First-principles data

crystal, symmetry, case, functional, remark, result
amorphous In-Ga-Zn-O (In:Ga:Zn = 3:1:2), -, "O atom (bonded to 3 In and 1 Ga; 3.21 Å from the defect) at an O vacancy holding one H (charge -1; as H on metal; the missing O was bonded to 1 In and 2 Zn; nearest metals Zn at 1.8 Å, In at 1.9 Å, Zn at 1.9 Å, In at 3.1 Å and Ga at 3.5 Å)", r²SCAN, "such values missed their lab check; a learned potential made the glass; it may ionize in a larger cell; metals trap two of the electrons, and in HSE06 such forms are almost never as stable as charge +1", ¹⁷O quadrupolar coupling constant C_Q -2.87 MHz; EFG tensor asymmetry 0.78
amorphous In-Ga-Zn-O (In:Ga:Zn = 3:2:1), -, "O atom (bonded to 3 Ga; 2.90 Å from the defect) at an O vacancy holding one H (charge -1; as H on metal; the missing O was bonded to 2 In and 2 Ga; nearest metals Ga at 1.6 Å, In at 2.1 Å, Ga at 2.2 Å, In at 2.8 Å and Zn at 3.4 Å)", r²SCAN, "not checked against measurements; a learned potential made the glass; it may ionize in a larger cell; metals trap two of the electrons, and in HSE06 such forms are almost never as stable as charge +1; without the cell's charged background, about 0.2 eV higher per unit of positive charge; with the core hole its sign may differ", initial-state contribution to the O 1s binding energy shift from the average over O atoms in the defect-free film 0.23 eV; initial-state ΔBE(O 1s) vs. the same atom without the defect -0.20 eV
reaction SiCl* + H* → HCl* + Si* on Ni-terminated δ-Ni2Si(100) (axes b < a < c) precovered with 15.3 Si per nm², -, A = 1.05 nm², optB88-vdW//rev-vdW-DF2, "the same calculation in rev-vdW-DF2 missed its lab check on clean surfaces' barriers; the barrier may be too high, as the path starts above the reactants' lowest state; it binds differently on the clean surface", "TS energy shift, covered minus clean surface, gas-referenced 0.90 eV"
polar orthorhombic Hf₀.₅Zr₀.₅O₂ (space group 29) with cation-site Ag at 6.25% and compensating O vacancies on 4.69% of the O sublattice, -, "unstressed, one Hf₁₅Zr₁₅Ag₂O₆₁ special quasi-random structure, single-domain, long axis labelled 1, positive 3 along the polarization relative to the fluorite parent phase", LDA, not checked against measurements, e31 0.53 C/m²; e32 -1.30 C/m²; e15 0.27 C/m²; e24 0.94 C/m²
magnesium oxide (MgO), #225, "Ti-Ga pair (Ti_Mg–Ga_Mg), charge -1, spin 1, about C2v symmetry, nucleus: O with 4 Mg at 1.90 to 2.11 Å and 1 Ti at 2.16 Å, 2.16 Å from the atom with the most spin, mean of 2 alike", r²SCAN on HSE06 geometries, -, eQV_zz/h at the ¹⁷O nucleus 1.90 MHz; atomic spin population (Voronoi partitioning) 0.046 electrons
gallium aluminum phosphide (Ga₃AlP₄), #215, "Pd substitutional on Ga (Pd_Ga), atomically ordered alloy", HSE06, -, "zero-phonon line energy E_ZPL for capture of an electron by the defect with charge 0 1.29 eV; lattice relaxation energy for electron capture by the 0 charge state 0.20 eV; avg. phonon energy (e⁻ capture at q = 0) 29 meV; lower limit of the Huang-Rhys parameter for electron capture at q = 0 6.9; classical electron capture barrier for charge state 0 1.48 eV; Eem (radiative e⁻ capture, initial charge 0) 1.09 eV"
SiBr₃Cl* dissociation to SiBr₂Cl* + Br* over the hexagonal MoSi₂(101̄1) surface with Si termination, -, -, rev-vdW-DF2, the surface itself rearranges, "stretched Si-Br bond length in the TS geometry (bond breaking) 2.54 Å; imaginary frequency of the transition state (magnitude, rigid slab) 46 cm^-1; net atomic Bader charges summed over the adsorbate in the transition state -0.37 e; zero-point energy correction to the forward activation energy -0.03 eV"
Mg monomer at an A step (square microfacet) on Al(111), -, -, r²SCAN+rVV10, this method missed its lab check on barriers, "activation energy for adatom hopping on the upper terrace 0.019 eV; diffusion barrier for hopping along the lower step edge 0.236 eV; E_hop for descent over the step (from the upper edge) 0.207 eV; Schwoebel barrier for hopping over the step edge (descent saddle less terrace saddle) 0.166 eV; step-down diffusion barrier via atomic exchange, relative to the upper-edge site 0.114 eV; ES barrier for descent by exchange, E_saddle(step) − E_saddle(terrace) 0.072 eV"
amorphous In-Ga-Zn-O (In:Ga:Zn = 2:1:2), -, "Ga atom (bonded to 5 O; 3.19 Å from the defect) at an O vacancy holding one H (charge +1; as H on metal; the missing O was bonded to 2 In and 1 Zn; nearest metals In at 2.1 Å, Zn at 2.5 Å, Zn at 2.6 Å, In at 2.7 Å and Zn at 3.2 Å)", r²SCAN, "such values missed their lab check; a learned potential made the glass; the sign means little, as η is near 1", ⁷¹Ga NMR quadrupolar coupling parameter C_Q 20.9 MHz; EFG tensor asymmetry 0.92
α-AlF₃(112̄0) surface, -, "reaction AlI3* → Al vacancy + AlI3(g) at a top Al atom (originally bonded to 5 F), cell area 1.39 nm²", RPBE//r²SCAN+rVV10, not checked against measurements; a state may be metastable, energy to desorb the etch product -0.15 eV
Ti(CH₃)Cl₃* + H* → TiCl₃* + CH₄* on Al-terminated Al₃Ti(110), -, -, harmonic transition-state theory on rev-vdW-DF2, "this method missed its lab check on barriers; the barrier may be far too high, as the path may not begin at the reactant's lowest pose", "lg(kf/s⁻¹) at 200 °C, site-normalised, unit coverages 3.3; lg(kf/s⁻¹) at 300 °C, site-normalised, unit coverages 5.1; lg(kf/s⁻¹) at 400 °C, site-normalised, unit coverages 6.4; log10 kb (s⁻¹ per site, unit coverages) at 300 °C 1.2"
indium gallium zinc oxide (InGaZnO₄), #10, "O-Hf pair (Oᵢ–Hf_In), cations ordered, In site, first shell of 6 O with mean distance 2.19 Å, m_tot = 1 μB at q = 0 and 0 μB at q = -1", DD-r²SCAN, one charge is never the lowest (negative U), (0/-1) CTL above the VBM 2.92 eV; (0/-1) CTL below the CBM 1.16 eV
HfF₄(100) with a single extra HfF₄ formula unit, -, "reaction Hf* + F* + Si(CH3)3(OCH3)(g) → Hf(OCH3)* + SiF(CH3)3(g) at the added Hf atom (originally bonded to 6 F), cell area 1.52 nm²", HSE06-D3(BJ)//r²SCAN+rVV10, not checked against measurements, energy change on ligand uptake -0.39 eV
PbZr₀.₅Ti₀.₅O₃(001) thin-film capacitor (polar tetragonal P4mm phase) with TiN(001) electrodes at zero bias (short circuit), -, "17 cation planes thick, ending in (Zr,Ti)O2, ordered alloy, rock-salt TiN strained to fit the film, abrupt single-domain model, at the interface that the polarization points toward", r²SCAN+rVV10, not checked against measurements; the electrode is strained by up to 5.5%, N_contacts/A for Zr(film)–Ti(electrode) 12.6 per nm²; min. contact length (film Zr to electrode Ti) 2.92 Å; average Zr(film)–Ti(electrode) bond length 2.92 Å
amorphous InZnO_x (In/Zn = 2/1), -, "O atom (bonded to 2 In and 2 Zn; 3.33 Å from the defect) at interstitial H (charge -1; as H on metal; nearest metals In at 1.9 Å, In at 2.0 Å, Zn at 2.5 Å, Zn at 2.8 Å and In at 3.0 Å)", r²SCAN, such values missed their lab check; a learned potential made the glass; usually not the lowest form at this charge, ¹⁷O quadrupolar coupling constant C_Q 2.52 MHz; EFG tensor asymmetry 0.70
N/monolayer MoSe₂ (freestanding), -, coverage of 0.66 × 10¹⁴ cm⁻², r²SCAN+rVV10, "at best metastable, as a reacted form is lower in r2SCAN+rVV10", "net Bader charge of the adsorbate -1.05 e; change in vacuum level on adsorption 0.00 eV; adsorbate magnetic moment, Hirshfeld spin analysis, magnitude 0.54 μ_B"